Simulation summary

Crystal	Space group	Case	experimental value	Method	Remark	Result
C24H12B2N4S4	P-1, no. 2	-	-	r²SCAN+rVV10 shifted to the HSE06 gap	-	optical constant n at 589 nm 2.56
Au2Cu4Ni	I4/mmm, no. 139	gold-197 Mössbauer spectra	-	r²SCAN	-	gold quadrupole splitting Δ 2.12 mm/s; EFG tensor eigenvalue Vzz for Au 19.4 ×10²¹ V/m²; electric field gradient asymmetry η at the gold nucleus 0.42
InSr4Ge	C2/c, no. 15	-	-	r²SCAN	-	EFG tensor eigenvalue Vzz for In 13.0 ×10²¹ V/m²; electric field gradient asymmetry η at the indium nucleus 0.96; absolute value of the nuclear quadrupole coupling constant of indium 243 MHz; highest ν_NQR(In) 37.3 MHz; EFG tensor eigenvalue Vzz for Ge 18.0 ×10²¹ V/m²; electric field gradient asymmetry η at the germanium nucleus 0.01
SnHgAg2Te2S2	C2, no. 5	-	-	r²SCAN+rVV10	-	EFG tensor eigenvalue Vzz for Hg 13.2 ×10²¹ V/m²; electric field gradient asymmetry η at the mercury nucleus 0.83; absolute value of the nuclear quadrupole coupling constant of mercury 124 MHz; highest ν_NQR(Hg) 68.5 MHz
BaCoS2O8	P-1, no. 2	T/K = 300	-	r²SCAN+U	-	Γ_4ph as a percentage of Γ_total for heat-carrying phonons 9; tunnelling contribution as a percentage of thermal conductivity 20
Rh4CoLa2P3	P-4m2, no. 115	-	-	r²SCAN + SOC	-	lanthanum orbital moment m_orb for S ∥ c -0.003 Bohr magnetons; La orbital magnetic moment (spin quantization axis along a) -0.003 Bohr magnetons
AuCu2Si	Pmm2, no. 25	-	-	r²SCAN	-	EFG tensor eigenvalue Vzz for Au -5.83 ×10²¹ V/m²; electric field gradient asymmetry η at the gold nucleus 0.53; absolute value of the nuclear quadrupole coupling constant of gold 77.2 MHz; highest ν_NQR(Au) 40.3 MHz
CoMoTa2	P4/mmm, no. 123	-	-	r²SCAN + SOC	-	Mo orbital magnetic moment (spin quantization axis along a) -0.008 Bohr magnetons
Pt2Pd5Ni5	C2/m, no. 12	-	-	r²SCAN	-	EFG tensor eigenvalue Vzz for Pt -3.79 ×10²¹ V/m²; electric field gradient asymmetry η at the platinum nucleus 0.66
Co5Pd	C2/m	-	-	r²SCAN + SOC	-	Pd orbital moment for magnetization along [−0.55 0 1] 0.028 Bohr magnetons; μ_orb of Pd (spins ∥ b) 0.028 Bohr magnetons
MgSrBaSb2	Cmc21, no. 36	-	-	r²SCAN + SOC	The undoped crystal's own electrons and holes change the coefficient by 10 μV/K or more up to 10¹⁸ per cm³ at 900 K, and the second set's often at heavier doping and lower temperature too. Those values hang on the gap, and on giving electrons and holes the same relaxation time. r2SCAN usually makes a gap too narrow. HSE06 gives these bands a gap of 0.86 eV	Seebeck coefficient along b at zero doping and T = 600 K -70 μV K⁻¹
V2Ba3S7	P63, no. 173	-	-	r²SCAN+rVV10	-	rms vibrational amplitude of barium along a single axis at T = 0 K 0.043 angstrom; rms vibrational amplitude of vanadium along a single axis at T = 0 K 0.044 angstrom; rms vibrational amplitude of sulfur along a single axis at T = 0 K 0.057 angstrom
Mn4P6N12S	I-43m, no. 217	T/K = 600	-	r²SCAN	-	frequency ω at which the normalized cumulative κL reaches 50% 62 1/cm; frequency ω at which the normalized cumulative κL reaches 90% 213 1/cm
beta-SnAg8Se6	-	structure relaxed at the r²SCAN level	optical gap = 0.83 eV (β', 295 K, absorption edge)	evGW0	it relaxed far from the starting structure	calculated Eg^dir 0.98 eV
Eu2H2IBr	P4mm, no. 99	-	-	r²SCAN+U	-	Curie-Weiss temperature θCW -5.9 K
monoclinic strontium metaniobate	-	substitutional Cl impurity at the O site (Cl(O)), Wyckoff position 4e (0.25, 0.14, 0.37), at the chemical potential limit most favorable to the defect	-	r²SCAN with HSE06 band edges	further charges may be stable	charge-state +1 formation energy (EF at the VB maximum) -2.19 eV; charge-state 0 formation energy (EF at the VB maximum) 2.02 eV
BaPdP2O8	C2/m, no. 12	T/K = 300	-	r²SCAN	-	κ-weighted median phonon lifetime for transport along the least conductive direction 3.6 ps
cubic trihafnium tetranitride	I-43d, no. 220	substitutional Zr impurity at the Hf site (Zr(Hf)), μi fixed by the host's decomposition phases	-	r²SCAN with HSE06 band edges	-	charge-state 0 formation energy (EF at the VB maximum) 0.58 eV
RhLaSbO6	P312, no. 149	-	-	r²SCAN	-	rms vibrational amplitude of lanthanum along a single axis at T = 298 K 0.080 angstrom; rms vibrational amplitude of rhodium along a single axis at T = 298 K 0.062 angstrom; rms vibrational amplitude of antimony along a single axis at T = 298 K 0.064 angstrom; rms vibrational amplitude of oxygen along a single axis at T = 298 K 0.088 angstrom
double perovskite MoZnBa2O6	-	substitutional Co impurity at the Zn site (Co(Zn)), under the most favorable growth conditions for the defect	-	r²SCAN with HSE06 band edges	further charges may be stable	charge-state 0 formation energy (EF at the VB maximum) 0.04 eV
PtNi4Mn	Cmmm, no. 65	-	-	r²SCAN	-	EFG tensor eigenvalue Vzz for Pt -2.60 ×10²¹ V/m²; electric field gradient asymmetry η at the platinum nucleus 0.80
lithium azide (LiN3)	C2/m, no. 12	-	-	r²SCAN shifted to the HSE06 gap	-	Abbe number (νd) 31
CoMn3	Cmcm, no. 63	-	-	r²SCAN + SOC	-	MAE per unit volume 0.15 MJ/m³; magnetocrystalline anisotropy (MCA) 0.012 meV per magnetic atom; magnetocrystalline anisotropy field μ₀H_A 0.36 T; magnetic hardness parameter κ 0.43; upper limit of the energy product 186 kJ/m³
FeTi2P	P21/m, no. 11	-	-	r²SCAN + SOC	-	μ_orb of Fe (spins ∥ b) 0.040 Bohr magnetons